First-principles data

- zinc-blende SiC, Mg at the Si position, net spin moment: 1 μB for charge -1, 0 μB for charge -2: HISS (remark: such values missed their lab check) E(q = -1, R_eq of q = -2) − E(q = -1, R_eq of q = -1) 0.48 eV, Huang-Rhys parameter for charge state -1, from the relaxed geometry of charge state -2 6.7, effective vibrational energy ħΩ of the charge -1 state along the -1/-2 configuration coordinate 66 meV, E(q = -2, R_eq of q = -1) − E(q = -2, R_eq of q = -2) 0.53 eV, Huang-Rhys parameter for charge state -2, from the relaxed geometry of charge state -1 7.0, effective vibrational energy ħΩ of the charge -2 state along the -1/-2 configuration coordinate 72 meV
- o-HfO₂ in No. 29, In at the Hf position, net spin moment: 0 μB for charge -1, 1 μB for charge -2: HSE06 (remark: one charge is never the lowest (negative U); such values missed their lab check) E(q = -1, R_eq of q = -2) − E(q = -1, R_eq of q = -1) 1.22 eV, Huang-Rhys parameter for charge state -1, from the relaxed geometry of charge state -2 25, effective vibrational energy ħΩ of the charge -1 state along the -1/-2 configuration coordinate 44 meV, effective vibrational energy ħΩ of the charge -2 state along the -1/-2 configuration coordinate 33 meV, full width at half maximum of the emission band at 0 K for hole capture at charge -2 0.60 eV
- CaF2 in Fm-3m, interstitial F, net spin 0 μB at charge +1 and 1 μB at charge 0: DD-r2SCAN (remark: the spin is unsure; may be a broken-symmetry spin state; from an extrapolated curve; such values missed their lab check) E(q = +1, R_eq of q = 0) − E(q = +1, R_eq of q = +1) 2.71 eV
- 2H-MoS₂, Ti at the Mo position, net spin moment: 1 μB for charge -1, 0 μB for charge -2: HSE06 (remark: an unsure charge correction; such values missed their lab check) E(q = -1, R_eq of q = -2) − E(q = -1, R_eq of q = -1) 0.02 eV, Huang-Rhys parameter for charge state -1, from the relaxed geometry of charge state -2 0.73, effective vibrational energy ħΩ of the charge -1 state along the -1/-2 configuration coordinate 27 meV, E(q = -2, R_eq of q = -1) − E(q = -2, R_eq of q = -2) 0.02 eV, Huang-Rhys parameter for charge state -2, from the relaxed geometry of charge state -1 0.75, effective vibrational energy ħΩ of the charge -2 state along the -1/-2 configuration coordinate 28 meV
- GaN, Ge-Li pair (Ge_Ga–Li_Ga), net spin moment: 1 μB for charge 0, 0 μB for charge -1: r2SCAN (remark: from an extrapolated curve; such values missed their lab check) E(q = 0, R_eq of q = -1) − E(q = 0, R_eq of q = 0) 0.37 eV, Huang-Rhys parameter for charge state 0, from the relaxed geometry of charge state -1 9.2
- beta-Si₃N₄, P-O pair (P_Si–Oᵢ), overall spin moment 1 μB when the defect charge is -2, 0 μB when it is -3, metastable arrangement when it is -3: HSE06 (remark: one charge is never the lowest (negative U); such values missed their lab check) E(q = -2, R_eq of q = -3) − E(q = -2, R_eq of q = -2) 1.58 eV, E(q = -3, R_eq of q = -2) − E(q = -3, R_eq of q = -3) 2.36 eV
- Ge, Bi-C pair (Bi_Ge–C_Ge), net spin moment: 0 μB for charge +1, 1 μB for charge 0: HISS (remark: such values missed their lab check) E(q = +1, R_eq of q = 0) − E(q = +1, R_eq of q = +1) 0.55 eV, Huang-Rhys parameter for charge state +1, from the relaxed geometry of charge state 0 23, effective vibrational energy ħΩ of the charge +1 state along the +1/0 configuration coordinate 24 meV, effective vibrational energy ħΩ of the charge 0 state along the +1/0 configuration coordinate 14 meV
- baddeleyite (ZrO₂), Ir at the Zr position, net spin moment: 1 μB for charge -4, 0 μB for charge -5: HSE06 (remark: it has rearranged away from the named sites; one charge is never the lowest (negative U); such values missed their lab check) E(q = -4, R_eq of q = -5) − E(q = -4, R_eq of q = -4) 1.04 eV, Huang-Rhys parameter for charge state -4, from the relaxed geometry of charge state -5 36, effective vibrational energy ħΩ of the charge -4 state along the -4/-5 configuration coordinate 24 meV, E(q = -5, R_eq of q = -4) − E(q = -5, R_eq of q = -5) 1.01 eV, Huang-Rhys parameter for charge state -5, from the relaxed geometry of charge state -4 35, effective vibrational energy ħΩ of the charge -5 state along the -4/-5 configuration coordinate 23 meV
- α-quartz SiO2 in P3221, S on O's site next to Sn on Si's site, net spin 0 μB at charge +2 and 1 μB at charge +1, in a metastable form at charge +2: HSE06 (remark: it has rearranged away from the named sites; one charge is never the lowest (negative U); from an extrapolated curve; such values missed their lab check) E(q = +2, R_eq of q = +1) − E(q = +2, R_eq of q = +2) 2.18 eV
- rutile TiO2 in P42/mnm, Cu on Ti's site, net spin 2 μB at charge -1 and 1 μB at charge -2: HISS (remark: depends on the cell's size; such values missed their lab check) E(q = -1, R_eq of q = -2) − E(q = -1, R_eq of q = -1) 0.95 eV, Huang-Rhys parameter for charge state -1, from the relaxed geometry of charge state -2 19, effective vibrational energy ħΩ of the charge -1 state along the -1/-2 configuration coordinate 42 meV, E(q = -2, R_eq of q = -1) − E(q = -2, R_eq of q = -2) 0.95 eV, Huang-Rhys parameter for charge state -2, from the relaxed geometry of charge state -1 19, effective vibrational energy ħΩ of the charge -2 state along the -1/-2 configuration coordinate 42 meV
- alpha-Al₂O₃, Si-H pair (Si_Al–Hᵢ), net spin moment: 0 μB for charge 0, 1 μB for charge -1: r2SCAN (remark: such values missed their lab check) E(q = 0, R_eq of q = -1) − E(q = 0, R_eq of q = 0) 1.71 eV, Huang-Rhys parameter for charge state 0, from the relaxed geometry of charge state -1 23, effective vibrational energy ħΩ of the charge 0 state along the 0/-1 configuration coordinate 67 meV, effective vibrational energy ħΩ of the charge -1 state along the 0/-1 configuration coordinate 66 meV, full width at half maximum of the emission band at 0 K for hole capture at charge -1 0.81 eV
- Si, Pt-C pair (Pt_Si–Cᵢ), overall spin moment 0 μB when the defect charge is 0, 1 μB when it is -1, metastable arrangement when it is 0: HSE06 (remark: the same atoms are lower as another defect; a lower electronic state was found; such values missed their lab check) E(q = 0, R_eq of q = -1) − E(q = 0, R_eq of q = 0) 0.34 eV, Huang-Rhys parameter for charge state 0, from the relaxed geometry of charge state -1 16, effective vibrational energy ħΩ of the charge 0 state along the 0/-1 configuration coordinate 21 meV, E(q = -1, R_eq of q = 0) − E(q = -1, R_eq of q = -1) 0.35 eV, Huang-Rhys parameter for charge state -1, from the relaxed geometry of charge state 0 16, effective vibrational energy ħΩ of the charge -1 state along the 0/-1 configuration coordinate 21 meV
- zinc-blende SiGe in No. 216, Cu at the Si position, atomically ordered alloy, net magnetization 1 μB/cell (q = -2), 0 μB/cell (q = -3): HSE06 (remark: such values missed their lab check) E(q = -2, R_eq of q = -3) − E(q = -2, R_eq of q = -2) 0.12 eV, Huang-Rhys parameter for charge state -2, from the relaxed geometry of charge state -3 7.9, effective vibrational energy ħΩ of the charge -2 state along the -2/-3 configuration coordinate 15 meV, E(q = -3, R_eq of q = -2) − E(q = -3, R_eq of q = -3) 0.11 eV, Huang-Rhys parameter for charge state -3, from the relaxed geometry of charge state -2 7.9, effective vibrational energy ħΩ of the charge -3 state along the -2/-3 configuration coordinate 14 meV
- cubic Y₂O₃ in No. 206, Bi at the Y position, Y site with 6 O ligands, mean bond length 2.28 Å, net spin moment 1 μB when the charge is -1 and 0 μB when it is -2, metastable geometry at charge -1: r2SCAN (remark: one charge is never the lowest (negative U); such values missed their lab check) E(q = -1, R_eq of q = -2) − E(q = -1, R_eq of q = -1) 1.06 eV, Huang-Rhys parameter for charge state -1, from the relaxed geometry of charge state -2 43, effective vibrational energy ħΩ of the charge -1 state along the -1/-2 configuration coordinate 20 meV, E(q = -2, R_eq of q = -1) − E(q = -2, R_eq of q = -2) 1.14 eV, Huang-Rhys parameter for charge state -2, from the relaxed geometry of charge state -1 45, effective vibrational energy ħΩ of the charge -2 state along the -1/-2 configuration coordinate 21 meV
- HfZrO₄ in No. 7, O self-interstitial, net spin moment: 1 μB for charge -1, 0 μB for charge -2: DD-r2SCAN (remark: one charge is never the lowest (negative U); such values missed their lab check) E(q = -1, R_eq of q = -2) − E(q = -1, R_eq of q = -1) 1.52 eV, Huang-Rhys parameter for charge state -1, from the relaxed geometry of charge state -2 43, effective vibrational energy ħΩ of the charge -1 state along the -1/-2 configuration coordinate 31 meV, E(q = -2, R_eq of q = -1) − E(q = -2, R_eq of q = -2) 1.89 eV, Huang-Rhys parameter for charge state -2, from the relaxed geometry of charge state -1 48, effective vibrational energy ħΩ of the charge -2 state along the -1/-2 configuration coordinate 36 meV
- tetragonal SrTiO3 in I4/mcm, Pt on Ti's site, net spin 0 μB at charge 0 and 1 μB at charge -1: HSE06 (remark: depends on the cell's size; may include a distortion of the host itself; such values missed their lab check) E(q = 0, R_eq of q = -1) − E(q = 0, R_eq of q = 0) 1.43 eV, Huang-Rhys parameter for charge state 0, from the relaxed geometry of charge state -1 36, effective vibrational energy ħΩ of the charge 0 state along the 0/-1 configuration coordinate 34 meV, effective vibrational energy ħΩ of the charge -1 state along the 0/-1 configuration coordinate 32 meV, full width at half maximum of the emission band at 0 K for hole capture at charge -1 0.59 eV